Simulation summary

1. tetragonal Sc2Sr3O5Cl2 [I4/mmm, no. 139]: r²SCAN+rVV10 magnetization M 0.00 μ_B/atom
2. hexagonal MnReB4 [P-6m2, no. 187]: PBE magnetization M 0.00 μ_B/atom
3. tetragonal AlCuSi2P4 [I-42m, no. 121]: r²SCAN+rVV10 magnetization M 0.00 μ_B/atom
4. RbFeTiO4 [P321]: r²SCAN+U magnetization M 0.00 μ_B/atom
5. monoclinic LiSiON [Cc, no. 9]: HSE06 magnetization M 0.00 μ_B/atom
6. monoclinic NiHgAgCl6 [Pc, no. 7]: r²SCAN+rVV10 magnetization M 0.11 μ_B/atom
7. LiTlTe [P63/mmc]: r²SCAN+rVV10 magnetization M 0.00 μ_B/atom
8. hexagonal HgPrTlTe3 [P6_3mc, no. 186]: r²SCAN+rVV10 (remark: 4f moments left out) magnetization M 0.00 μ_B/atom
9. Ag7Tl3Te4 [Pm]: PBE magnetization M 0.00 μ_B/atom
10. rhombohedral Cu4EuAs2 [R-3m, no. 166]: r²SCAN+rVV10 magnetization M 0.98 μ_B/atom
11. orthorhombic Cd2NiO5B [Pbam, no. 55]: r²SCAN+U magnetization M 0.00 μ_B/atom
12. Na3VSe4 [P-421c]: PBE magnetization M 0.00 μ_B/atom